Computed values

Q: What does r²SCAN give for Zr2Ni3Al5 (R3m, #160)?
A: The mean energy for a set of vacant lattice sites is 0.57 eV.